First-principles data

CoPt$_4$ in R$\bar{3}$m by r2SCAN meta-GGA => plasma frequency ω$_p$ 6.71 eV, root mean square (RMS) electron velocity on the Fermi surface 4.66 ×10⁵ m/s, figure of merit ρ$_{0λ}$ 5.98 ×10⁻¹⁶ Ω m², ħω_p,min 3.40 eV, largest principal plasma frequency 7.86 eV, resistivity × MFP along the best axis 4.46 ×10⁻¹⁶ Ω m²
Mn$_5$NiPd$_6$ in Immm by r2SCAN meta-GGA => plasma frequency ω$_p$ 3.29 eV, root mean square (RMS) electron velocity on the Fermi surface 4.04 ×10⁵ m/s, figure of merit ρ$_{0λ}$ 20.3 ×10⁻¹⁶ Ω m², ħω_p,min 2.91 eV, largest principal plasma frequency 3.53 eV, resistivity × MFP along the best axis 16.0 ×10⁻¹⁶ Ω m²
Au$_2$Mg$_4$Sr in P4$_2$/mnm by r2SCAN meta-GGA => plasma frequency ω$_p$ 4.71 eV, root mean square (RMS) electron velocity on the Fermi surface 7.19 ×10⁵ m/s, figure of merit ρ$_{0λ}$ 16.9 ×10⁻¹⁶ Ω m², ħω_p,min 4.25 eV, largest principal plasma frequency 5.53 eV, resistivity × MFP along the best axis 13.2 ×10⁻¹⁶ Ω m²
Cr$_4$CuMnS$_8$ in F$\bar{4}$3m by r2SCAN meta-GGA => plasma frequency ω$_p$ 1.53 eV, root mean square (RMS) electron velocity on the Fermi surface 2.07 ×10⁵ m/s, figure of merit ρ$_{0λ}$ 46.6 ×10⁻¹⁶ Ω m², current spin polarisation P 100 %
VIrGa in P-62m by r2SCAN meta-GGA => plasma frequency ω$_p$ 1.84 eV, root mean square (RMS) electron velocity on the Fermi surface 2.47 ×10⁵ m/s, figure of merit ρ$_{0λ}$ 42.3 ×10⁻¹⁶ Ω m², ħω_p,min 1.48 eV, largest principal plasma frequency 1.99 eV, resistivity × MFP along the best axis 39.4 ×10⁻¹⁶ Ω m²
Rh$_2$Ta$_5$V in P$\bar{4}$m2 by r2SCAN meta-GGA => plasma frequency ω$_p$ 3.60 eV, root mean square (RMS) electron velocity on the Fermi surface 4.42 ×10⁵ m/s, figure of merit ρ$_{0λ}$ 17.3 ×10⁻¹⁶ Ω m², ħω_p,min 3.56 eV, largest principal plasma frequency 3.62 eV, resistivity × MFP along the best axis 17.1 ×10⁻¹⁶ Ω m²
Ni8GaB2 in C2/m by r2SCAN meta-GGA => plasma frequency ω$_p$ 3.54 eV, root mean square (RMS) electron velocity on the Fermi surface 2.85 ×10⁵ m/s, figure of merit ρ$_{0λ}$ 12.0 ×10⁻¹⁶ Ω m², ħω_p,min 3.23 eV, largest principal plasma frequency 3.95 eV, resistivity × MFP along the best axis 9.96 ×10⁻¹⁶ Ω m²
La$_4$NPTe$_2$ in P2/m by r²SCAN+rVV10 => plasma frequency ω$_p$ 2.46 eV, root mean square (RMS) electron velocity on the Fermi surface 3.80 ×10⁵ m/s, figure of merit ρ$_{0λ}$ 33.4 ×10⁻¹⁶ Ω m², ħω_p,min 1.57 eV, largest principal plasma frequency 3.03 eV, resistivity × MFP along the best axis 22.7 ×10⁻¹⁶ Ω m²
Fe5Rh in Cmmm by r2SCAN meta-GGA => plasma frequency ω$_p$ 4.99 eV, root mean square (RMS) electron velocity on the Fermi surface 4.95 ×10⁵ m/s, figure of merit ρ$_{0λ}$ 13.0 ×10⁻¹⁶ Ω m², ħω_p,min 4.14 eV, largest principal plasma frequency 5.46 eV, resistivity × MFP along the best axis 11.1 ×10⁻¹⁶ Ω m²
Ge$_2$Rh in C2/m by r2SCAN meta-GGA => plasma frequency ω$_p$ 3.76 eV, root mean square (RMS) electron velocity on the Fermi surface 5.72 ×10⁵ m/s, figure of merit ρ$_{0λ}$ 20.8 ×10⁻¹⁶ Ω m², ħω_p,min 2.73 eV, largest principal plasma frequency 5.14 eV, resistivity × MFP along the best axis 11.7 ×10⁻¹⁶ Ω m²
CuMnPt$_6$ in Fm$\bar{3}$m by r2SCAN meta-GGA => plasma frequency ω$_p$ 5.46 eV, root mean square (RMS) electron velocity on the Fermi surface 4.45 ×10⁵ m/s, figure of merit ρ$_{0λ}$ 8.00 ×10⁻¹⁶ Ω m²
Au$_2$Ga$_3$La in C2/m by r2SCAN meta-GGA => plasma frequency ω$_p$ 3.91 eV, root mean square (RMS) electron velocity on the Fermi surface 5.26 ×10⁵ m/s, figure of merit ρ$_{0λ}$ 18.2 ×10⁻¹⁶ Ω m², ħω_p,min 3.09 eV, largest principal plasma frequency 4.67 eV, resistivity × MFP along the best axis 13.7 ×10⁻¹⁶ Ω m²
LaMg$_2$Ni$_9$ in R$\bar{3}$m by r2SCAN meta-GGA => plasma frequency ω$_p$ 3.05 eV, root mean square (RMS) electron velocity on the Fermi surface 2.67 ×10⁵ m/s, figure of merit ρ$_{0λ}$ 16.3 ×10⁻¹⁶ Ω m², ħω_p,min 2.74 eV, largest principal plasma frequency 3.20 eV, resistivity × MFP along the best axis 15.2 ×10⁻¹⁶ Ω m²
SbScTi in I4/mmm by r2SCAN meta-GGA => plasma frequency ω$_p$ 2.37 eV, root mean square (RMS) electron velocity on the Fermi surface 2.66 ×10⁵ m/s, figure of merit ρ$_{0λ}$ 24.6 ×10⁻¹⁶ Ω m², ħω_p,min 1.93 eV, largest principal plasma frequency 2.57 eV, resistivity × MFP along the best axis 21.1 ×10⁻¹⁶ Ω m²
Cu$_4$MgNiZn$_2$ in P4/mmm by r2SCAN meta-GGA => plasma frequency ω$_p$ 7.16 eV, root mean square (RMS) electron velocity on the Fermi surface 8.08 ×10⁵ m/s, figure of merit ρ$_{0λ}$ 7.98 ×10⁻¹⁶ Ω m², ħω_p,min 6.70 eV, largest principal plasma frequency 7.38 eV, resistivity × MFP along the best axis 7.67 ×10⁻¹⁶ Ω m²
In2BiTe in R-3m by r²SCAN+rVV10 => plasma frequency ω$_p$ 5.86 eV, root mean square (RMS) electron velocity on the Fermi surface 10.5 ×10⁵ m/s, figure of merit ρ$_{0λ}$ 16.2 ×10⁻¹⁶ Ω m², ħω_p,min 5.85 eV, largest principal plasma frequency 5.86 eV, resistivity × MFP along the best axis 15.5 ×10⁻¹⁶ Ω m²
Zr4Co2In4Sn in P2/m by r2SCAN meta-GGA => plasma frequency ω$_p$ 2.31 eV, root mean square (RMS) electron velocity on the Fermi surface 3.90 ×10⁵ m/s, figure of merit ρ$_{0λ}$ 37.9 ×10⁻¹⁶ Ω m², ħω_p,min 1.66 eV, largest principal plasma frequency 3.20 eV, resistivity × MFP along the best axis 20.6 ×10⁻¹⁶ Ω m²
LaPRh in I4$_1$md by r2SCAN meta-GGA => plasma frequency ω$_p$ 3.20 eV, root mean square (RMS) electron velocity on the Fermi surface 4.05 ×10⁵ m/s, figure of merit ρ$_{0λ}$ 20.2 ×10⁻¹⁶ Ω m², ħω_p,min 2.64 eV, largest principal plasma frequency 3.44 eV, resistivity × MFP along the best axis 17.5 ×10⁻¹⁶ Ω m²
Al$_3$Ca$_2$Si in R$\bar{3}$m by r2SCAN meta-GGA => plasma frequency ω$_p$ 4.87 eV, root mean square (RMS) electron velocity on the Fermi surface 6.93 ×10⁵ m/s, figure of merit ρ$_{0λ}$ 15.4 ×10⁻¹⁶ Ω m², ħω_p,min 4.57 eV, largest principal plasma frequency 5.01 eV, resistivity × MFP along the best axis 14.6 ×10⁻¹⁶ Ω m²
InLa$_2$PtZn in P2$_1$/m by r2SCAN meta-GGA => plasma frequency ω$_p$ 2.37 eV, root mean square (RMS) electron velocity on the Fermi surface 3.11 ×10⁵ m/s, figure of merit ρ$_{0λ}$ 29.6 ×10⁻¹⁶ Ω m², ħω_p,min 1.98 eV, largest principal plasma frequency 2.84 eV, resistivity × MFP along the best axis 22.3 ×10⁻¹⁶ Ω m²
CuMnNi$_2$ in P4/mmm by r2SCAN meta-GGA => plasma frequency ω$_p$ 5.61 eV, root mean square (RMS) electron velocity on the Fermi surface 4.17 ×10⁵ m/s, figure of merit ρ$_{0λ}$ 9.83 ×10⁻¹⁶ Ω m², ħω_p,min 5.41 eV, largest principal plasma frequency 5.71 eV, resistivity × MFP along the best axis 9.11 ×10⁻¹⁶ Ω m²
CaNi in P6$_3$/mmc by r²SCAN+rVV10 => plasma frequency ω$_p$ 3.67 eV, root mean square (RMS) electron velocity on the Fermi surface 4.14 ×10⁵ m/s, figure of merit ρ$_{0λ}$ 19.3 ×10⁻¹⁶ Ω m², ħω_p,min 3.61 eV, largest principal plasma frequency 3.70 eV, resistivity × MFP along the best axis 16.8 ×10⁻¹⁶ Ω m²
B$_3$IrW$_3$ in Cmcm by r2SCAN meta-GGA => plasma frequency ω$_p$ 4.00 eV, root mean square (RMS) electron velocity on the Fermi surface 3.78 ×10⁵ m/s, figure of merit ρ$_{0λ}$ 12.8 ×10⁻¹⁶ Ω m², ħω_p,min 3.61 eV, largest principal plasma frequency 4.61 eV, resistivity × MFP along the best axis 10.1 ×10⁻¹⁶ Ω m²
tetragonal Ta2Co2RuIrZn2 in No. 115 by r2SCAN meta-GGA => plasma frequency ω$_p$ 3.54 eV, root mean square (RMS) electron velocity on the Fermi surface 4.90 ×10⁵ m/s, figure of merit ρ$_{0λ}$ 20.1 ×10⁻¹⁶ Ω m², ħω_p,min 3.23 eV, largest principal plasma frequency 3.69 eV, resistivity × MFP along the best axis 18.9 ×10⁻¹⁶ Ω m²